Computed values

Task: estimate the r2SCAN+rVV10 result for In4C2Sn (space group R3m, No. 160).
Answer: density of states N(E) averaged over approximately EF ± 0.2 eV 0.278 states/eV per atom